First-principles data

- In adatom on free-standing monolayer 2H-MoS₂: r2SCAN+rVV10 (remark: depends on the cell's size; a carrier spreads over the cell; such values missed their lab check) trap level Et − Ev (1+/0) 1.35 eV, trap depth Ec − Et (1+/0) 0.42 eV, ε(+1/0) vs. vacuum -4.81 eV
- gas-phase dissociation SnF4(NMe3)⁻ → SnF3(NMe3)⁻ (as loosely held pieces) + F: ωB97M-V//ωB97X-D3(BJ) (remark: not checked against measurements) ΔE_diss(0 K) 3.00 eV